Compound  Space group  Case  Theory  Result
Co6Pd  C2/m  -  MEAM (force field)  frequency of the lowest Γ-point optical mode (negative values denote imaginary frequencies) 144.8 cm⁻¹
D023 ZrAl₃  #139  Zn_{Al} (site 2 of 3), 3.33% Zn  PBEsol  density of states N(E) averaged over approximately EF ± 0.4 eV 0.278 states/eV per atom